Simulation summary

| crystal | symmetry | case | method | DOS within ~0.2 eV of E_F [states/eV per atom] |
|---|---|---|---|---|
| (101)-oriented tetragonal SrRuPF surface | No. 129 | t_film = 14.5 Å | LDA | 0.280 |